DFT results

Within r²SCAN, Zr6MoBi2 (P-62m) is found to have an interband ε2 at 3 eV of 16 and an interband ε2 at 5 eV of 11. Within r²SCAN, PdPt4S8 (R-3m) is found to have an interband ε2 at 0.5 eV of 18, an interband ε2 at 0.75 eV of 18, an interband ε2 at 1 eV of 22, an interband ε2 at 1.25 eV of 16, an interband ε2 at 1.5 eV of 12 and an interband ε2 at 2 eV of 11. Within r²SCAN, Ba5AgGa2 (I4/mcm) is found to have an interband ε2 at 3 eV of 5.3 and an interband ε2 at 5 eV of 3.8. Within r²SCAN, Ir2CuGa2 (P4/mbm) is found to have an interband ε2 at 0.5 eV of 50, an interband ε2 at 0.75 eV of 47, an interband ε2 at 1 eV of 30, an interband ε2 at 1.25 eV of 26, an interband ε2 at 1.5 eV of 25 and an interband ε2 at 2 eV of 19.